When Si dangling bond back-bonded to two Si and one O near the SiO₂/Si(001) interface (1.2 Å into the Si from interface 1, total charge 0, reaction: Si-H + H′2 → Si-H′ + HH′) is calculated with HSE06 hybrid DFT (remark: one path at one site in one model; this method missed its lab check), the ETS − EIS is 2.09 eV, the barrier height for the reverse reaction is 1.53 eV and the energy of reaction (final minus initial state) is 0.56 eV.

When an O vacancy near the interface of SiO2 on the polar faces of 4H-SiC (0.9 Å into the amorphous SiO2 from interface 1, the Si face, (0001), of 4H-SiC against SiO2, total charge +1, reaction: Si-H-Si → Si-Si + H on a nearby anion) is calculated with HISS (remark: one path at one site in one model; not checked against measurements), the ETS − EIS is 2.63 eV.